Computed values

orthorhombic HoSI (No. 59); vdW-DF-cx (remark: 4f moments left out); net magnetization: 0.00 μB/atom
orthorhombic ThIrSi2 (No. 63); r²SCAN; net magnetization: 0.00 μB/atom